With DFT-HSE06, we obtain for monoclinic InAlSe$_{2}$ (indium aluminum selenide) in Cm a calculated energy gap of 1.37 eV.
With DFT-HSE06, we obtain for monoclinic YAuS$_{2}$ (yttrium gold sulfide) in C2/m (using the YAuSe$_{2}$ cell parameters) a calculated minimum direct band gap of 3.661 eV.
With vdW-DF2, we obtain for L12 Fe$_{3}$Ga in Pm$\bar{3}$m ((001) plane strained biaxially by +1%) a min. optical phonon freq. at Γ (imag. as negative) of 155.2 cm-1.
With MACE-MPA-0+D3(BJ) (machine-learned potential), we obtain for tetragonal CsLiZnSe$_{2}$ (cesium lithium zinc selenide) in I$\bar{4}$m2 (remark: without LO-TO splitting) a maximum zone-center phonon frequency (no LO-TO splitting) of 373 cm-1.
Calculations on monoclinic lead tetrachloride in C2/c with G0W0+BSE yield a lowest direct exciton binding energy of 1.388 eV, an E$_{X}$ (lowest bright state) of 3.171 eV and a BSE refractive index at 589 nm of 1.895.
With DFT-HSE06, we obtain for Ag2Ga2SeSTe2 in C2, No. 5 (biaxially strained by +1% in the (001) plane, cell otherwise fixed) a calculated minimum direct band gap of 1.363 eV, a strain energy per atom of 1.825 meV per atom and a ⟨σ$_{∥}$⟩ (tension positive) of 1.060 GPa.
With DFT-PBEsol, we obtain for monoclinic scandium(III) selenide in P2$_{1}$/m (remark: doubtful) an electron effective mass of 0.68 m_0.
Calculations on trigonal HfTaGaC (hafnium tantalum gallium carbide) in P$\bar{3}$m1 with AM05 yield a mean atomic volume of 14.8 Å3/atom.
Calculations on orthorhombic Sn$_{2}$Cd$_{3}$SSe$_{4}$ in Imm2 (using the Zn$_{2}$Cd$_{3}$SSe$_{4}$ cell parameters) with DFT-HSE06 yield a calculated minimum direct band gap of 1.277 eV.
Calculations on Mn8BC3 in P422 with DFT-PBEsol yield a mean atomic volume of 8.3 Å3/atom.
With TM, we obtain for tetragonal Au-Pd-Zn compound AuPd$_{2}$Zn in I4/mmm a mean atomic volume of 15.0 Å3/atom.
Calculations on CsAcSSe in R3m with DFT-r2SCAN yield a min. optical phonon freq. at Γ (imag. as negative) of 45.02 cm-1, an average ε$_{∞}$ of 4.296, a static refractive index n(0) averaged over directions of 2.073 and a birefringence Δn (n$_{e}$ − n$_{o}$) of -0.131.